Relaxed structures from a DFT study of these cases:
- a Ga vacancy with added H near the interface of Al2O3 on GaN(0001)
- a Ga vacancy near the interface of Al2O3 on GaN(0001)

They can include metastable forms and reference structures, such as a clean host or a free molecule. Learned potentials proposed many of the starting structures, and made any amorphous part.

A periodic cell (Al52Ga74H5N75O79, charge +2, net moment 2 μB), relaxed in r2SCAN:
285
Lattice="11.4785 0 0 -0.4415 11.47 0 -0.3313 -0.3754 23.6772" pbc="T T T"
N 7.871 5.506 0.043
N 0.8 10.098 0.034
N 8.748 2.466 0.113
N 2.535 4.014 0.071
N 10.962 4.793 0.126
N 6.967 8.56 0.15
N 6.543 0.181 0.223
N 0.34 1.698 0.185
N 4.754 6.273 0.166
N 1.688 7.072 0.248
N 3.91 9.374 0.188
N 10.053 7.841 0.292
N 9.159 10.896 0.283
Ga 5.166 1.493 0.66
Ga 2.162 2.205 0.684
Ga 7.363 3.748 0.67
Ga 4.317 4.48 0.745
Ga 2.549 10.639 0.731
Ga 8.301 0.741 0.84
Ga 10.48 3.019 0.764
Ga 1.233 5.253 0.791
Ga 9.583 6.013 0.799
Ga 6.56 6.757 0.767
Ga 3.486 7.581 0.808
Ga 0.348 8.368 0.825
Ga 5.676 9.838 0.815
Ga 10.969 11.348 0.785
Ga 8.687 9.09 0.875
N 5.185 1.459 2.653
N 2.109 2.223 2.659
N 10.497 2.992 2.718
N 7.392 3.745 2.673
N 4.305 4.506 2.711
N 1.226 5.281 2.738
N 6.526 6.801 2.732
N 3.434 7.575 2.748
N 2.539 10.639 2.704
N 10.949 11.392 2.737
N 8.279 0.708 2.771
N 9.609 6.031 2.752
N 0.352 8.347 2.769
N 8.717 9.102 2.802
N 5.648 9.87 2.756
Ga 3.431 0.96 3.311
Ga 0.352 1.722 3.331
Ga 5.636 3.231 3.32
Ga 2.546 3.996 3.346
Ga 4.759 6.288 3.349
Ga 3.871 9.367 3.346
Ga 6.499 0.2 3.353
Ga 8.72 2.501 3.353
Ga 10.94 4.769 3.373
Ga 7.836 5.514 3.35
Ga 1.673 7.058 3.379
Ga 10.053 7.817 3.372
Ga 6.949 8.582 3.394
Ga 0.792 10.13 3.374
Ga 9.166 10.898 3.37
N 6.495 0.196 5.314
N 3.412 0.966 5.277
N 0.34 1.726 5.298
N 8.725 2.487 5.317
N 5.63 3.242 5.29
N 2.528 4.01 5.315
N 10.933 4.776 5.335
N 7.837 5.535 5.311
N 4.745 6.311 5.312
N 1.654 7.064 5.339
N 10.052 7.826 5.333
N 6.951 8.604 5.347
N 3.858 9.366 5.306
N 0.771 10.127 5.348
N 9.16 10.895 5.327
Ga 11.37 -0.056 5.914
Ga 8.265 0.701 5.932
Ga 5.17 1.468 5.932
Ga 2.098 2.228 5.944
Ga 10.49 2.991 5.944
Ga 7.392 3.756 5.935
Ga 4.305 4.521 5.912
Ga 6.517 6.81 5.94
Ga 3.42 7.586 5.944
Ga 0.331 8.336 5.946
Ga 8.73 9.103 5.948
Ga 5.618 9.884 5.949
Ga 2.541 10.653 5.898
Ga 1.213 5.284 5.975
Ga 9.597 6.044 5.951
N 2.731 10.722 7.827
N 11.208 0.103 7.851
N 8.245 0.694 7.899
N 5.146 1.475 7.893
N 2.09 2.242 7.921
N 10.484 2.999 7.915
N 7.392 3.758 7.892
N 4.298 4.538 7.863
N 9.589 6.052 7.913
N 6.523 6.828 7.894
N 3.402 7.594 7.911
N 0.315 8.294 7.925
N 8.743 9.096 7.913
N 5.61 9.893 7.916
N 1.198 5.301 7.963
H 0.533 9.246 8.228
Ga 8.709 2.474 8.52
Ga 5.615 3.262 8.495
Ga 2.561 4.025 8.531
Ga 7.825 5.541 8.545
Ga 4.753 6.317 8.486
Ga 6.958 8.62 8.511
Ga 9.105 10.876 8.541
Ga 6.467 0.222 8.552
Ga 3.395 0.993 8.609
Ga 0.348 1.772 8.581
Ga 10.886 4.79 8.57
Ga 1.673 7.076 8.603
Ga 10.025 7.804 8.602
Ga 3.853 9.351 8.571
N 5.601 3.264 10.423
N 4.755 6.347 10.412
N 6.979 8.68 10.447
N 6.436 0.265 10.507
N 8.712 2.461 10.461
N 2.585 4.007 10.495
N 10.857 4.774 10.547
N 7.796 5.538 10.512
N 3.788 9.4 10.516
N 9.157 10.887 10.49
N 3.346 0.923 10.561
N 0.331 1.72 10.565
N 1.661 7.074 10.596
N 10.055 7.764 10.557
Ga 7.361 3.729 11.043
Ga 1.204 5.23 11.019
Ga 11.294 -0.031 11.074
Ga 10.426 2.981 11.132
Ga 4.364 4.578 11.072
Ga 6.496 6.873 11.057
Ga 3.47 7.596 11.129
Ga 8.761 9.11 11.127
Ga 5.62 9.927 11.056
Ga 8.219 0.701 11.168
Ga 5.109 1.549 11.187
Ga 2.115 2.257 11.204
Ga 9.504 6.014 11.285
Ga 0.272 8.148 11.411
Ga 2.575 10.652 11.357
N 0.681 10.072 11.469
H 8.322 0.573 12.691
O 1.088 4.997 12.842
O 6.62 7.359 12.82
O 0.073 10.623 12.802
O 7.298 3.352 12.86
O 4.781 4.784 12.905
O 3.902 7.503 12.915
O 9.152 8.932 12.945
O 5.421 9.948 12.881
O 4.731 1.99 12.951
O 1.83 2.439 13.024
O 10.368 2.984 13.054
O 9.059 6.112 13.153
O 2.696 10.856 13.214
O 0.219 7.77 13.282
Al 8.162 7.642 13.664
Al 5.6 3.325 13.756
Al 0.487 3.543 13.789
Al 5.355 8.324 13.824
Al 8.7 2.888 13.883
Al 4.049 6.046 13.934
Al 0.858 6.29 14.013
Al 4.309 10.812 13.973
Al 10.579 9.011 14.236
Al 1.268 11.156 14.388
Al 2.874 2.408 14.493
O 8.622 1.298 14.713
O -0.287 5.157 14.848
O 2.463 6.147 14.775
O 7.016 8.579 14.848
O 0.358 0.741 14.948
Al 9.351 5.694 14.949
O 5.497 0.506 15.017
O 4.126 3.613 15.008
O 4.362 9.379 15.009
O 5.129 6.821 15.058
O 9.687 7.594 15.142
O 6.654 2.971 15.222
O 8.974 3.979 15.188
O 0.703 9.628 15.226
O 9.464 10.217 15.186
Al 10.121 0.487 15.319
O 2.971 0.797 15.315
O 1.365 3.107 15.329
Al 7.011 1.17 15.596
O 7.56 5.921 15.66
Al 7.98 9.618 15.948
Al 6.529 7.29 16.15
Al 7.468 4.198 16.306
Al 4.476 0.857 16.541
Al 2.447 6.495 16.515
O 7.255 11.075 16.529
Al 0.657 1.949 16.584
Al 4.348 3.969 16.744
Al -0.134 5.053 16.657
Al 4.107 9.148 16.697
O 10.364 1.446 16.757
O 0.749 6.528 16.824
O 2.608 8.223 16.809
Al 0.986 9.072 16.901
O 9.747 5.795 16.964
Al 9.628 7.578 17.088
O 7.983 8.253 17.089
O 6.159 1.428 17.212
O 3.837 2.387 17.337
O 5.935 4.528 17.374
O 3.229 5.216 17.429
O 5.348 8.022 17.362
O 10.768 8.898 17.433
O 0.029 3.534 17.502
O 3.986 10.751 17.463
O 8.525 3.789 17.776
O 1.484 1.294 18.01
Al 9.611 2.437 17.989
Al 7.168 0.351 18.07
O 1.562 9.829 18.47
O 8.541 1.161 18.706
Al 9.08 5.319 18.707
O 9.708 7.199 18.995
Al 3.417 2.348 19.058
Al 5.085 7.667 19.084
Al 10.285 9.312 19.126
Al 1.542 -0.028 19.172
Al 5.923 4.649 19.208
O 5.92 10.79 19.246
O 8.688 10.111 19.348
O -0.618 11.011 19.323
Al 0.337 3.454 19.385
O 2.168 3.647 19.358
O 10.74 4.951 19.431
Al 2.933 5.319 19.38
O 4.66 6 19.429
O 1.676 6.637 19.434
O 3.755 8.807 19.41
Al 4.105 10.651 19.368
O 10.594 2.18 19.48
O 3.403 0.606 19.585
Al 9.879 0.498 19.681
O 4.878 3.272 19.7
O 7.56 5.204 19.71
Al 1.95 8.44 19.658
Al -0.187 6.658 19.825
O 6.515 8.089 19.944
Al 7.123 9.684 19.871
O 0.118 8.49 20.08
O 1.595 -0.283 21.125
O 0.545 3.62 21.307
O 3.051 5.14 21.297
O 3.985 10.622 21.317
O 9.333 0.633 21.408
O 6.748 2.073 21.357
O 3.422 2.29 21.523
O 5.825 4.783 21.545
O 2.046 8.646 21.472
Al 5.274 2.948 21.584
O 8.977 3.857 21.58
O 10.786 6.311 21.556
O 7.247 9.763 21.639
Al 3.17 0.458 21.668
Al 7.62 5.138 21.66
O 8.033 6.925 21.73
O 4.835 7.648 21.738
O 10.034 9.267 21.738
Al 0.482 9.599 21.76
Al 8.364 2.134 21.902
Al 2.245 3.644 21.859
Al 10.62 4.514 21.923
Al 6.64 8.071 21.89
Al 4.487 5.901 21.98
Al 3.67 9.006 22.012
Al 9.64 7.53 22.142
Al 8.771 10.482 22.14
H -0.018 1.302 22.841
H 6.251 -0.222 22.878
H 1.353 6.727 22.904
N 3.098 0.523 23.642
N 5.267 2.876 23.649

A periodic cell (Al52Ga74H5N75O79, net moment 2 μB), relaxed in r2SCAN:
285
Lattice="11.4785 0 0 -0.4415 11.47 0 -0.3313 -0.3754 23.6772" pbc="T T T"
N 7.865 5.503 0.035
N 0.795 10.094 0.029
N 8.743 2.463 0.106
N 2.528 4.012 0.077
N 10.956 4.792 0.121
N 6.966 8.558 0.145
N 6.542 0.178 0.223
N 0.337 1.694 0.184
N 4.752 6.269 0.163
N 1.686 7.067 0.243
N 3.908 9.37 0.184
N 10.048 7.838 0.285
N 9.156 10.893 0.281
Ga 5.163 1.49 0.667
Ga 2.16 2.201 0.695
Ga 7.358 3.744 0.672
Ga 4.314 4.474 0.75
Ga 2.547 10.632 0.737
Ga 8.301 0.738 0.845
Ga 10.476 3.016 0.766
Ga 1.226 5.25 0.8
Ga 9.579 6.01 0.802
Ga 6.558 6.755 0.77
Ga 3.483 7.576 0.811
Ga 0.345 8.362 0.826
Ga 5.674 9.834 0.82
Ga 10.968 11.343 0.791
Ga 8.687 9.086 0.881
N 5.189 1.45 2.655
N 2.113 2.213 2.662
N 10.503 2.983 2.716
N 7.398 3.737 2.671
N 4.309 4.496 2.71
N 1.229 5.272 2.74
N 9.615 6.024 2.75
N 6.533 6.793 2.728
N 3.439 7.566 2.745
N 2.543 10.629 2.7
N 10.955 11.383 2.733
N 8.287 0.701 2.771
N 0.357 8.337 2.758
N 8.725 9.096 2.801
N 5.654 9.862 2.754
Ga 3.434 0.948 3.326
Ga 0.355 1.709 3.347
Ga 5.643 3.223 3.329
Ga 6.507 0.191 3.363
Ga 8.728 2.493 3.366
Ga 2.549 3.986 3.359
Ga 10.944 4.76 3.388
Ga 7.845 5.507 3.36
Ga 4.764 6.28 3.356
Ga 1.674 7.053 3.395
Ga 10.065 7.812 3.392
Ga 6.959 8.574 3.403
Ga 3.874 9.359 3.356
Ga 0.797 10.116 3.39
Ga 9.176 10.89 3.386
N 6.514 0.184 5.314
N 3.424 0.95 5.282
N 0.348 1.707 5.304
N 8.741 2.475 5.323
N 5.645 3.228 5.29
N 2.539 3.991 5.317
N 10.945 4.759 5.341
N 7.854 5.522 5.311
N 4.761 6.293 5.308
N 1.667 7.053 5.335
N 10.069 7.819 5.334
N 6.967 8.591 5.345
N 3.871 9.353 5.303
N 0.783 10.115 5.334
N 9.178 10.886 5.332
Ga 11.388 -0.075 5.944
Ga 5.182 1.452 5.942
Ga 7.409 3.744 5.948
Ga 4.315 4.504 5.922
Ga 6.532 6.797 5.948
Ga 3.429 7.569 5.949
Ga 2.542 10.631 5.922
Ga 8.285 0.686 5.954
Ga 2.105 2.208 5.965
Ga 10.51 2.975 5.974
Ga 1.227 5.277 5.995
Ga 9.617 6.04 5.972
Ga 0.352 8.336 6.037
Ga 8.75 9.092 5.969
Ga 5.631 9.869 5.956
N 2.74 10.694 7.831
N 11.35 -0.037 7.901
N 8.287 0.672 7.909
N 5.175 1.457 7.893
N 2.097 2.205 7.932
N 10.519 2.954 7.938
N 7.415 3.74 7.898
N 4.315 4.509 7.868
N 9.602 6.026 7.92
N 6.54 6.809 7.893
N 3.429 7.564 7.9
N 0.342 8.277 7.932
N 8.763 9.09 7.92
N 5.635 9.874 7.907
N 1.226 5.259 7.965
H 0.088 10.704 8.198
Ga 6.504 0.2 8.547
Ga 8.736 2.454 8.535
Ga 5.639 3.241 8.5
Ga 2.572 3.988 8.541
Ga 4.767 6.297 8.487
Ga 6.985 8.606 8.51
Ga 3.418 0.964 8.603
Ga 0.357 1.693 8.628
Ga 10.908 4.763 8.569
Ga 7.848 5.53 8.553
Ga 1.654 7.099 8.575
Ga 10.109 7.812 8.582
Ga 3.864 9.329 8.551
Ga 9.168 10.868 8.569
N 5.631 3.252 10.427
N 4.78 6.319 10.412
N 6.995 8.659 10.444
N 6.481 0.245 10.498
N 3.395 0.922 10.549
N 8.736 2.449 10.475
N 2.604 3.965 10.507
N 7.811 5.526 10.518
N 10.065 7.741 10.546
N 3.854 9.368 10.487
N 9.206 10.884 10.514
N 0.344 1.643 10.622
N 10.876 4.742 10.551
N 1.699 7.017 10.572
N 0.799 9.994 10.906
Ga 7.39 3.717 11.047
Ga 1.227 5.206 11.001
Ga 10.467 2.936 11.135
Ga 4.378 4.555 11.068
Ga 6.512 6.863 11.066
Ga 3.484 7.577 11.094
Ga 8.781 9.1 11.089
Ga 5.643 9.914 11.051
Ga 8.269 0.67 11.17
Ga 5.15 1.524 11.169
Ga 2.124 2.212 11.217
Ga 2.579 10.615 11.241
Ga -0.112 -0.16 11.286
Ga 9.529 6.011 11.269
Ga 0.324 8.171 11.288
H 8.314 0.606 12.703
O 1.101 5.018 12.838
O 6.597 7.377 12.831
O 4.801 1.944 12.94
O 7.318 3.371 12.873
O 4.774 4.778 12.912
O 3.889 7.503 12.895
O 9.089 8.967 12.922
O 5.363 9.979 12.872
O 1.832 2.447 13.055
O 10.389 2.997 13.075
O 9.039 6.127 13.136
O -0.23 10.721 13.088
O 2.598 10.861 13.127
O 0.219 7.833 13.2
Al 5.605 3.315 13.741
Al 8.155 7.672 13.659
Al 0.499 3.584 13.792
Al 5.313 8.362 13.805
Al 8.725 2.902 13.883
Al 4.03 6.058 13.922
Al 4.212 10.869 13.936
Al 0.841 6.358 13.952
Al 10.581 9.192 14.081
Al 1.155 11.166 14.321
Al 2.833 2.42 14.544
O 8.642 1.33 14.747
O -0.294 5.22 14.829
O 2.432 6.189 14.766
Al 9.339 5.731 14.916
O 6.976 8.613 14.851
O 5.518 0.477 15.014
O 4.115 3.612 14.998
O 4.279 9.408 14.976
O 5.093 6.845 15.061
O 9.651 7.624 15.106
O 0.398 0.8 15.15
O 6.643 2.981 15.229
O 8.976 4.01 15.187
O 0.719 9.649 15.235
O 9.446 10.245 15.213
O 3.01 0.778 15.262
Al 10.132 0.504 15.367
O 1.346 3.16 15.367
Al 7.014 1.177 15.591
O 7.534 5.938 15.657
Al 7.964 9.638 15.941
Al 6.507 7.314 16.128
Al 7.462 4.219 16.294
Al 4.484 0.849 16.506
Al 2.421 6.495 16.512
Al 0.62 1.969 16.631
Al -0.159 5.054 16.632
O 7.251 11.093 16.552
Al 4.348 3.973 16.729
Al 4.075 9.158 16.665
O 10.321 1.428 16.845
O 2.584 8.222 16.84
O 0.747 6.485 16.899
Al 0.982 9.119 16.892
O 9.732 5.823 16.961
Al 9.626 7.609 17.023
O 7.974 8.272 17.084
O 6.143 1.44 17.207
O 3.817 2.382 17.292
O 5.33 8.052 17.349
O 5.925 4.53 17.373
O 3.234 5.223 17.419
O 10.774 8.905 17.433
O -0.028 3.544 17.512
O 3.973 10.755 17.457
O 8.503 3.819 17.776
Al 9.567 2.462 18.027
Al 7.147 0.369 18.076
O 1.499 1.388 18.108
O 1.559 9.864 18.476
Al 9.062 5.361 18.696
O 8.492 1.192 18.757
Al 3.315 2.334 18.984
O 9.7 7.228 19.001
Al 5.073 7.68 19.066
Al 10.267 9.305 19.117
Al 1.528 -0.014 19.206
Al 5.896 4.645 19.203
O 5.903 10.798 19.248
O 2.133 3.681 19.344
O 8.676 10.125 19.346
O -0.633 11.021 19.312
Al 0.309 3.469 19.389
O 10.71 4.964 19.448
Al 2.927 5.326 19.374
O 4.649 6.015 19.425
O 3.746 8.816 19.418
Al 4.088 10.658 19.357
O 10.562 2.197 19.51
O 1.676 6.648 19.458
O 3.395 0.612 19.596
Al 9.858 0.502 19.678
O 4.814 3.278 19.675
O 7.539 5.215 19.705
Al 1.943 8.452 19.65
Al -0.193 6.67 19.815
O 6.5 8.097 19.935
Al 7.11 9.691 19.864
O 0.115 8.507 20.077
O 1.58 -0.272 21.135
O 6.733 2.089 21.341
O 0.537 3.627 21.311
O 3.045 5.14 21.3
O 3.977 10.627 21.32
O 9.319 0.631 21.41
O 3.403 2.292 21.545
O 5.809 4.778 21.529
O 2.04 8.658 21.469
Al 5.243 2.946 21.559
O 8.964 3.861 21.578
O 10.786 6.322 21.555
O 7.238 9.764 21.633
Al 3.165 0.463 21.674
Al 7.606 5.137 21.652
O 8.023 6.926 21.722
O 4.829 7.648 21.739
O 10.023 9.268 21.733
Al 0.475 9.598 21.761
Al 8.348 2.137 21.896
Al 2.235 3.649 21.868
Al 10.609 4.524 21.917
Al 6.632 8.073 21.887
Al 4.479 5.901 21.979
Al 3.665 9.009 22.009
Al 9.631 7.53 22.139
Al 8.762 10.481 22.141
H -0.017 1.299 22.84
H 6.247 -0.226 22.879
H 1.351 6.716 22.9
N 3.094 0.517 23.646
N 5.262 2.872 23.644

A periodic cell (Al52Ga74H5N75O79, charge -1, net moment 1 μB), relaxed in r2SCAN:
285
Lattice="11.4785 0 0 -0.4415 11.47 0 -0.3313 -0.3754 23.6772" pbc="T T T"
N 7.866 5.503 0.033
N 0.795 10.094 0.025
N 8.744 2.462 0.106
N 2.528 4.012 0.077
N 10.958 4.791 0.12
N 6.965 8.559 0.143
N 6.542 0.178 0.223
N 0.338 1.694 0.184
N 4.751 6.27 0.162
N 1.687 7.067 0.241
N 3.908 9.371 0.182
N 10.048 7.838 0.282
N 9.157 10.893 0.278
Ga 5.163 1.489 0.674
Ga 2.16 2.2 0.702
Ga 7.359 3.744 0.677
Ga 2.547 10.633 0.743
Ga 10.478 3.015 0.772
Ga 4.314 4.475 0.755
Ga 1.227 5.251 0.806
Ga 9.58 6.01 0.806
Ga 6.558 6.756 0.774
Ga 3.483 7.579 0.819
Ga 0.346 8.363 0.831
Ga 5.672 9.834 0.827
Ga 10.969 11.342 0.798
Ga 8.301 0.737 0.851
Ga 8.687 9.086 0.885
N 5.188 1.45 2.654
N 2.114 2.212 2.663
N 10.503 2.983 2.717
N 7.397 3.737 2.669
N 4.309 4.498 2.709
N 1.229 5.272 2.739
N 9.614 6.023 2.748
N 6.531 6.794 2.727
N 3.438 7.569 2.746
N 2.542 10.63 2.695
N 10.956 11.382 2.733
N 8.287 0.7 2.772
N 0.356 8.338 2.756
N 8.723 9.096 2.799
N 5.651 9.862 2.755
Ga 3.432 0.943 3.345
Ga 5.64 3.221 3.337
Ga 6.505 0.191 3.373
Ga 0.357 1.707 3.355
Ga 8.728 2.492 3.373
Ga 2.549 3.986 3.367
Ga 10.945 4.76 3.395
Ga 7.843 5.508 3.366
Ga 4.761 6.283 3.364
Ga 1.673 7.056 3.404
Ga 10.065 7.813 3.399
Ga 6.956 8.576 3.412
Ga 3.868 9.364 3.377
Ga 0.802 10.115 3.409
Ga 9.178 10.889 3.395
N 6.514 0.185 5.316
N 3.423 0.949 5.284
N 0.349 1.706 5.305
N 8.741 2.475 5.324
N 5.644 3.23 5.29
N 2.539 3.994 5.318
N 10.945 4.758 5.343
N 7.85 5.521 5.311
N 4.759 6.296 5.31
N 1.665 7.053 5.335
N 10.062 7.816 5.331
N 6.963 8.593 5.347
N 3.865 9.359 5.309
N 0.786 10.112 5.334
N 9.179 10.886 5.335
Ga 4.315 4.506 5.929
Ga -0.08 -0.084 5.951
Ga 8.284 0.682 5.962
Ga 5.176 1.45 5.958
Ga 2.111 2.204 5.972
Ga 10.512 2.971 5.979
Ga 7.406 3.743 5.954
Ga 1.229 5.281 6.003
Ga 9.615 6.04 5.977
Ga 6.529 6.799 5.953
Ga 3.425 7.58 5.96
Ga 8.748 9.09 5.975
Ga 5.62 9.87 5.974
Ga 2.54 10.636 6.027
Ga 0.348 8.34 6.057
N 11.358 -0.043 7.902
N 8.297 0.666 7.913
N 5.193 1.477 7.897
N 2.109 2.207 7.932
N 10.523 2.951 7.94
N 7.418 3.738 7.901
N 4.32 4.518 7.872
N 9.588 6.007 7.92
N 6.537 6.809 7.896
N 3.424 7.578 7.904
N 0.311 8.249 7.933
N 8.761 9.081 7.923
N 5.641 9.871 7.915
N 2.606 10.678 7.895
N 1.231 5.252 7.969
H 0.146 10.732 8.179
Ga 6.5 0.199 8.54
Ga 8.74 2.45 8.532
Ga 5.639 3.241 8.502
Ga 2.577 3.981 8.536
Ga 4.756 6.315 8.484
Ga 6.977 8.613 8.508
Ga 3.802 9.399 8.524
Ga 3.42 0.897 8.567
Ga 0.374 1.685 8.615
Ga 10.912 4.761 8.562
Ga 7.84 5.526 8.552
Ga 1.644 7.114 8.562
Ga 10.104 7.795 8.573
Ga 9.184 10.858 8.563
N 5.633 3.258 10.434
N 4.779 6.323 10.413
N 6.996 8.659 10.447
N 6.484 0.249 10.5
N 3.403 0.929 10.545
N 8.738 2.451 10.475
N 2.606 3.968 10.507
N 7.809 5.526 10.521
N 10.061 7.737 10.547
N 3.857 9.373 10.485
N 9.209 10.883 10.514
N 0.347 1.642 10.618
N 10.877 4.742 10.55
N 1.699 7.019 10.572
N 0.799 9.996 10.917
Ga 7.39 3.717 11.045
Ga 1.23 5.209 10.99
Ga 5.637 9.915 11.037
Ga 10.472 2.934 11.123
Ga 4.378 4.561 11.062
Ga 6.51 6.867 11.06
Ga 3.484 7.59 11.081
Ga 8.781 9.099 11.081
Ga 8.27 0.668 11.163
Ga 5.145 1.526 11.163
Ga 2.132 2.209 11.199
Ga 2.582 10.623 11.217
Ga -0.109 -0.159 11.279
Ga 9.528 6.009 11.26
Ga 0.323 8.172 11.271
H 8.328 0.619 12.698
O 1.101 5.018 12.833
O 6.594 7.372 12.833
O 4.8 1.946 12.947
O 7.321 3.373 12.877
O 4.771 4.78 12.914
O 3.888 7.506 12.891
O 9.085 8.969 12.922
O 5.371 9.981 12.87
O 1.836 2.445 13.048
O 10.395 2.995 13.074
O 9.037 6.127 13.137
O -0.238 10.726 13.094
O 2.598 10.866 13.125
O 0.215 7.837 13.198
Al 5.608 3.319 13.737
Al 8.153 7.672 13.65
Al 0.508 3.578 13.779
Al 5.311 8.364 13.793
Al 8.733 2.901 13.875
Al 4.027 6.064 13.915
Al 0.838 6.36 13.939
Al 4.213 10.868 13.924
Al 10.581 9.197 14.067
Al 1.156 11.167 14.309
Al 2.843 2.419 14.529
O 8.643 1.332 14.751
O -0.296 5.229 14.828
O 2.427 6.194 14.763
Al 9.338 5.732 14.91
O 6.976 8.61 14.851
O 5.517 0.472 15.014
O 4.115 3.613 15.001
O 4.277 9.408 14.971
O 0.402 0.802 15.146
O 5.088 6.844 15.063
O 9.648 7.622 15.108
O 6.638 2.981 15.233
O 8.975 4.009 15.184
O 0.724 9.656 15.236
O 9.448 10.244 15.214
O 3.008 0.787 15.269
Al 10.136 0.503 15.361
O 1.35 3.162 15.361
Al 7.011 1.177 15.587
O 7.532 5.934 15.663
Al 7.965 9.635 15.937
Al 6.504 7.313 16.122
Al 7.462 4.216 16.292
Al 4.48 0.848 16.502
Al 2.419 6.491 16.509
O 7.249 11.088 16.548
Al 0.625 1.966 16.622
Al -0.161 5.048 16.626
Al 4.35 3.971 16.728
Al 4.073 9.156 16.657
O 10.325 1.422 16.843
O 2.581 8.22 16.84
O 0.751 6.468 16.92
Al 0.984 9.129 16.89
O 9.732 5.822 16.963
Al 9.626 7.608 17.016
O 7.975 8.273 17.085
O 6.141 1.435 17.207
O 3.821 2.383 17.299
O 5.33 8.052 17.347
O 5.927 4.527 17.378
O 3.239 5.225 17.419
O 10.779 8.899 17.433
O -0.032 3.538 17.507
O 3.971 10.752 17.454
O 8.506 3.815 17.775
Al 9.572 2.459 18.021
Al 7.148 0.365 18.07
O 1.495 1.385 18.105
O 1.561 9.866 18.477
Al 9.065 5.359 18.693
O 8.494 1.189 18.751
Al 3.326 2.336 18.992
O 9.701 7.228 19.002
Al 5.072 7.68 19.062
Al 10.266 9.299 19.116
Al 1.527 -0.012 19.205
Al 5.9 4.646 19.206
O 5.904 10.796 19.245
O 2.136 3.681 19.339
O 8.676 10.123 19.34
O -0.634 11.016 19.313
Al 0.311 3.467 19.384
O 10.713 4.962 19.442
Al 2.93 5.326 19.371
O 4.651 6.015 19.424
O 3.746 8.815 19.415
Al 4.087 10.657 19.353
O 10.563 2.195 19.507
O 1.68 6.648 19.463
O 3.397 0.612 19.593
Al 1.944 8.452 19.65
Al 9.858 0.5 19.675
O 4.819 3.279 19.68
O 7.543 5.213 19.705
Al -0.19 6.668 19.811
O 6.5 8.095 19.933
Al 7.111 9.689 19.861
O 0.118 8.505 20.075
O 1.581 -0.271 21.132
O 6.736 2.092 21.339
O 0.54 3.628 21.306
O 3.048 5.137 21.298
O 3.977 10.626 21.316
O 9.318 0.629 21.407
O 3.401 2.292 21.538
O 5.811 4.781 21.527
O 2.042 8.66 21.466
Al 5.246 2.947 21.567
O 8.967 3.86 21.576
O 10.785 6.32 21.551
O 7.24 9.763 21.629
Al 3.165 0.462 21.678
Al 7.608 5.137 21.656
O 8.024 6.927 21.719
O 4.829 7.648 21.735
O 10.023 9.267 21.726
Al 0.476 9.599 21.763
Al 8.35 2.137 21.898
Al 2.235 3.649 21.873
Al 10.612 4.522 21.92
Al 6.632 8.073 21.889
Al 4.479 5.902 21.982
Al 3.666 9.01 22.012
Al 9.632 7.529 22.138
Al 8.762 10.481 22.142
H -0.016 1.298 22.84
H 6.247 -0.226 22.879
H 1.353 6.716 22.898
N 3.095 0.518 23.643
N 5.262 2.872 23.641
